Q: What does HSE06 on r2SCAN geometries give for an In atom (bonded to 5 O at 2.10 to 2.26 Å) in amorphous In-Ga-Zn oxide (In:Ga:Zn = 3:1:1) (defect-free, quenched sample 7) (remark: such values missed their lab check, which had only other elements; a learned potential made the glass)?
A: The C_Q (e²qQ/h) of ¹¹⁵In is -267 MHz.

Task: estimate the r2SCAN meta-GGA result for an In atom (bonded to 5 O at 2.04 to 2.23 Å) (the lower in coupling of 2 such) in amorphous In-Zn oxide (In:Zn = 5:1) (defect-free, quenched sample 5) (remark: such values missed their lab check, which had only other elements; a learned potential made the glass).
Answer: C_Q (e²qQ/h) of ¹¹⁵In 63 MHz and electric-field-gradient (EFG) asymmetry η 0.64

Q: What does HSE06 on r2SCAN geometries give for an In atom (with a share of the trapped electrons; neighbours O at 2.08, 2.17, 2.23 and 2.39 Å; nearest metal In at 2.96 Å; 3.98 Å from the defect) at an O vacancy holding one H (charge -1; as H on metal; the missing O was bonded to 4 Zn; nearest metals Zn at 1.8 Å, Zn at 1.9 Å, Zn at 2.1 Å, Zn at 2.1 Å and Ga at 3.5 Å) in amorphous In-Ga-Zn-O (In:Ga:Zn = 5:1:6) (remark: such values missed their lab check, which had only other elements; a learned potential made the glass; it may ionize in a larger cell; metals trap two of the electrons, and in HSE06 such forms are almost never as stable as charge +1)?
A: The C_Q (e²qQ/h) of ¹¹⁵In is -297 MHz and the electric-field-gradient (EFG) asymmetry η is 0.31.

Task: estimate the HSE06 on r2SCAN geometries result for an In atom (bonded to 4 O at 2.01 to 2.15 Å) in In-Ga-O in the amorphous phase (In:Ga at. ratio 1:1) (quenched, defect-free, sample ID 6) (remark: such values missed their lab check, which had only other elements; a learned potential made the glass).
Answer: C_Q (e²qQ/h) of ¹¹⁵In 349 MHz